{"compound": "reaction Al(dmap)Cl2* → Al(dmap)Cl* + Cl* on Al/Cu-terminated η2-CuAl(001) (axes b < c < a)", "system": "dmap: 1-dimethylamino-2-propoxide", "method": "harmonic transition-state theory on rev-vdW-DF2", "remark": "this method missed its lab check on barriers", "log10 kf(200 °C) in s⁻¹": 10.8, "log10 kf(300 °C) in s⁻¹": 11.1, "log10 kf(400 °C) in s⁻¹": 11.3, "log10 kb (s⁻¹ per site, unit coverages) at 300 °C": 8.6, "common logarithm of the reaction probability per molecule striking the surface from the gas at 300 °C": 0.0}
{"compound": "CH3O* → HCHO* + H* on Al/Ru-terminated RuAl(110)", "method": "harmonic transition-state theory on r2SCAN+rVV10//rev-vdW-DF2", "remark": "the same calculation in rev-vdW-DF2 missed its lab check on barriers; the slab's lower magnetic state isn't used", "log10 kf(200 °C) in s⁻¹": 7.7, "log10 kf(300 °C) in s⁻¹": 8.5, "log10 kf(400 °C) in s⁻¹": 9.1, "log10 kb (s⁻¹ per site, unit coverages) at 300 °C": 4.4}